Computed values

When a neutral S$_\text{As}$ center in triclinic Mo$_2$AsS$_2$ (P$\bar{1}$) (relative to the pure elements, supercell of 30 atoms) is calculated with BEEF-vdW (remark: doubtful: it includes the strain energy of another functional's geometry), the defect formation energy is -0.66 eV.
We ran DFT (r2SCAN) on a neutral V$_\text{Si}$ center in hexagonal InNb$_4$SiC$_2$ (P$\bar{6}$m2) (relative to the pure elements, supercell of 32 atoms) and found that its defect formation energy is 1.84 eV.
When a neutral Bi$_\text{Sn}$ center (site 1 of 2) in tetragonal BiSn$_3$Pd$_{12}$ (P4/mmm) (relative to the pure elements, supercell of 32 atoms) is calculated with DFT (r2SCAN), the defect formation energy is 1.22 eV.
When a neutral V$_\text{Y}$ center in a sheet of YBr$_3$ (Br-rich limit, 32-atom supercell) is calculated with DFT-PBEsol, the defect formation energy is 2.17 eV.
We ran PET-OMat-S (machine-learned potential) on a neutral V$_\text{Mn}$ center in half-Heusler MnNiSb (F$\bar{4}$3m) (relative to the pure elements, supercell of 24 atoms) and found that its defect formation energy is 0.77 eV.
We ran r2SCAN+SOC on a neutral V$_\text{La}$ center (site 1 of 3) in orthorhombic SnPt$_2$La$_5$ (Fmmm) (relative to the pure elements, supercell of 32 atoms) (remark: doubtful: it includes the strain energy of another functional's geometry) and found that its defect formation energy is 1.11 eV.
When a neutral Vac$_\text{Ti}$ center in monoclinic VTiCa$_2$O$_6$ (C2/m) (relative to the pure elements, supercell of 40 atoms) is calculated with DFT (r2SCAN), the defect formation energy is 7.70 eV.
When a neutral V$_\text{W}$ center in cubic ZnRu$_2$W (Fm$\bar{3}$m) (relative to the pure elements, supercell of 32 atoms) is calculated with DFT (r2SCAN), the defect formation energy is 3.92 eV.
We ran hybrid DFT (HSE06) on a neutral Nb$_\text{Ti}$ center (site 1 of 3) in rhombohedral NbTi$_3$ZrN$_5$ (R3m) (relative to the pure elements, supercell of 40 atoms) (remark: doubtful: it includes the strain energy of another functional's geometry) and found that its defect formation energy is 1.28 eV.
When a neutral V$_\text{As}$ center (site 2 of 5) in monoclinic Ga$_8$P$_3$As$_5$ (Cm) (relative to the pure elements, supercell of 32 atoms) is calculated with hybrid DFT (HSE06) (remark: doubtful: it includes the strain energy of another functional's geometry), the defect formation energy is 3.44 eV.
When a neutral Si vacancy (next to 3 Ge and 1 Si) in SiGe (Amm2) (under +1.5% of biaxial strain in the (10-10) plane, 32-atom cell, Ge-rich) is calculated with PET-OMat-S (machine-learned potential), the defect formation energy is 2.71 eV.
When a neutral Ca$_\text{La}$ center in tetragonal RuLa$_2$Ca$_2$ (P4/mmm) (relative to the pure elements, supercell of 30 atoms) is calculated with WC (remark: doubtful: it includes the strain energy of another functional's geometry), the defect formation energy is 0.20 eV.
When a neutral Co$_\text{Pt}$ center (next to 2 Co, 2 Ni and 8 Pt) in orthorhombic NiPt$_6$Co$_2$ (Fmmm) (relative to the pure elements, supercell of 27 atoms) is calculated with DFT (r2SCAN), the defect formation energy is 0.13 eV.
When a neutral He interstitial in Sr5InGa5 (P-6m2) (33-atom cell, from the pure elements) is calculated with vdW-DF2 (remark: doubtful: it includes the strain energy of another functional's geometry), the defect formation energy is 1.41 eV.
When a neutral C$_\text{i}$ center in tetragonal Al$_7$AgCa$_2$ (P4mm) (relative to the pure elements, supercell of 40 atoms) is calculated with MACE-MPA-0 (machine-learned potential), the defect formation energy is 1.62 eV.
We ran DFT (r2SCAN) on a neutral Sn$_\text{i}$ center in orthorhombic SnSi$_{13}$ (Imm2) (Si-rich limit, 28-atom supercell) and found that its defect formation energy is 3.48 eV.